With WC, we obtain for alpha-tungsten diphosphide (-1.5% equibiaxial strain in (001), other strain components zero) a density of states N(E) averaged over approximately EF ± 0.2 eV of 0.260 states/eV per atom. With LDA, we obtain for Ag₂CdTl (space group Pmm2) a density of states N(E) averaged over approximately EF ± 0.2 eV of 0.304 states/eV per atom and a Fermi velocity averaged over the Fermi surface of 10.04 10⁵ m/s. With PW91, we obtain for Au2Br3 (space group R-3c) a density of states N(E) averaged over approximately EF ± 0.2 eV of 0.826 states/eV per atom. Calculations on HfCrFe2 (space group P4/mmm) (-2.4% uniaxial strain along [001]) with LDA yield a density of states N(E) averaged over approximately EF ± 0.2 eV of 1.158 states/eV per atom and a Fermi velocity averaged over the Fermi surface of 1.988 10⁵ m/s. Calculations on PtReSe₄ (space group P3m1) (under 1.5 GPa) with rev-vdW-DF2 yield a density of states N(E) averaged over approximately EF ± 0.2 eV of 0.562 states/eV per atom, a spin polarization around the Fermi energy of 76.50 % and a largest local magnetic moment (spin contribution) of 0.843 μ_B. Calculations on TiTaSi₄ (space group F222) with rSCAN yield a density of states N(E) averaged over approximately EF ± 0.2 eV of 0.241 states/eV per atom. Calculations on TiMo₂ (space group I4/mmm) with AM05 yield a density of states N(E) averaged over approximately EF ± 0.2 eV of 0.808 states/eV per atom. With LAK, we obtain for OsBC (space group P6̄m2) a density of states N(E) averaged over approximately EF ± 0.2 eV of 0.617 states/eV per atom and a Fermi velocity averaged over the Fermi surface of 5.594 10⁵ m/s. With WC, we obtain for AuCu3-type YTl₃ (space group Pm3̄m) a density of states N(E) averaged over approximately EF ± 0.2 eV of 0.465 states/eV per atom. With LDA, we obtain for MgZrRuAl (space group F4̄3m) (fixed MgZrRuGa cell) a density of states N(E) averaged over approximately EF ± 0.2 eV of 0.735 states/eV per atom and a Fermi velocity averaged over the Fermi surface of 3.435 10⁵ m/s. With PW91, we obtain for LaGa₂Al₂ (space group I4/mmm) a density of states N(E) averaged over approximately EF ± 0.2 eV of 0.418 states/eV per atom. With rev-vdW-DF2, we obtain for WV3Si2Ge2 (space group Pm) a density of states N(E) averaged over approximately EF ± 0.2 eV of 0.644 states/eV per atom. Calculations on Zn₂Ga₂Te₅ (space group P3̄m1) with PBE+D3(BJ) yield a density of states N(E) averaged over approximately EF ± 0.2 eV of 0.415 states/eV per atom. Calculations on beta-MgPd₃ with PBE (remark: doubtful) yield a density of states N(E) averaged over approximately EF ± 0.2 eV of 0.980 states/eV per atom. Calculations on a sheet of TiSTe (-2% biaxial strain in its plane) with RPBE yield a density of states N(E) averaged over approximately EF ± 0.2 eV of 0.446 states/eV per atom, a strain energy of 8.594 meV atom⁻¹ and a mean in-plane stress (σxx + σyy)/2 (negative in compression) of -1.438 N/m. Calculations on ordered Ga₀.₅Al₀.₅Bi (space group P3m1) with PBE (remark: doubtful: the k-mesh, or the interpolation on it, may be too coarse) yield a density of states N(E) averaged over approximately EF ± 0.2 eV of 0.040 states/eV per atom.